Q: What does PBEsol ΔSCF on r2SCAN+rVV10 geometries give for a Fe atom (in FeHS; bonded to S, and to 2 O of the surface) of the adsorbed product of the step O-Fe(C5H5)* + H2S → O-Fe(SH)* + CpH (earlier: FeCp2 binds at O-H and loses Cp as CpH) on α-cristobalite SiO2(101) with 4.9 Q³ silanols/nm² (at a coverage of 0.61/nm²) (remark: not checked against measurements; the product may have lower forms; less sure, as electrons probably drifted into a level that the hole pulls down; about the mean of a spin-split line; functionals disagree widely; less sure for a transition metal in a compound)?
A: The core-level Fe 2p3/2 binding-energy shift (relative to Fe bonded to 10 C in gaseous FeCp2) is 2.01 eV.